First-principles data

DFT (r2SCAN) gives ordered Ta0.6Nb0.4Ir3 (R-3m, No. 166) an enthalpy of formation of -0.72 eV per atom. DFT (r2SCAN) predicts that Ga2Ge7 (P21/m, No. 11) has an enthalpy of formation of 0.04 eV per atom. DFT (r2SCAN) gives Sc7N (P-3m1, No. 164) an enthalpy of formation of -0.54 eV per atom. r²SCAN+rVV10 gives CoCu2GeAs3 (P-1) an enthalpy of formation of -0.07 eV per atom.